We ran HSE03 on Cu4As6N12O (No. 217) and found that its magnetic moment per atom is 0.2 Bohr magnetons per atom.
When VMo2TaSe8 (No. 156) (uniaxial strain ε = +1.5% along [11-20]) is calculated with r²SCAN+rVV10, the magnetic moment per atom is 0.1 Bohr magnetons per atom.
When Fe2Co3PtNi2 (No. 25) is calculated with OFR2, the magnetic moment per atom is 1.6 Bohr magnetons per atom.
When Mn2FeCoC4 (No. 82) (uniaxial [001] strain of -3.6%, laterally clamped) is calculated with DFT (PBEsol), the magnetic moment per atom is 0.1 Bohr magnetons per atom.
When NiMoO3 (R-3) is calculated with PBEsol+SOC, the magnetic moment per atom is 0.2 Bohr magnetons per atom.
When Nd2NiO4 (No. 139) is calculated with hybrid DFT (HSE06), the magnetic moment per atom is 0.9 Bohr magnetons per atom.
When CoNi7 (No. 225) (-1.5% biaxial strain parallel to (001)) is calculated with DFT-LDA, the magnetic moment per atom is 0.7 Bohr magnetons per atom.
When Ca2CoNi3P4 (No. 115) is calculated with DFT-LDA (remark: doubtful: the smearing may have much effect on the result), the magnetic moment per atom is 0.0 Bohr magnetons per atom.
When BaCo3Ni2 (No. 191) is calculated with hybrid DFT (HSE06) (remark: doubtful: the cell isn't fully relaxed), the magnetic moment per atom is 1.1 Bohr magnetons per atom.
When VTeS (No. 10) (alternating spin-up and spin-down (001) planes) is calculated with rVV10, the magnetic moment per atom is 0.0 Bohr magnetons per atom.
When MoCo3 (No. 139) (lattice parameters set to CrCo3 values) is calculated with DFT (r2SCAN), the magnetic moment per atom is 0.5 Bohr magnetons per atom.
We ran DFT (r2SCAN) on Co2Pt (No. 164) (under biaxial strain of +2% in the (0001) plane, other dimensions fixed) and found that its magnetic moment per atom is 1.4 Bohr magnetons per atom.
We ran DFT (PBEsol) on CmCl3 (P63/m) (+2.4% shear strain between [11-20] and [1-100]) and found that its magnetic moment per atom is 1.8 Bohr magnetons per atom.
When Ca3FeRuO8 (No. 160) is calculated with hybrid DFT (HSE06), the magnetic moment per atom is 0.4 Bohr magnetons per atom.
We ran HLE17 on ZrNbV2N4 (No. 123) and found that its magnetic moment per atom is 0.6 Bohr magnetons per atom.
When L12 FePt3 (No. 221) is calculated with DFT (r2SCAN) (remark: not the ground state), the magnetic moment per atom is 1.2 Bohr magnetons per atom. In experiments on FePt3 (disordered fcc, Fm-3m), the saturation moment per atom is 1 μB (disordered by cold working, low temperature).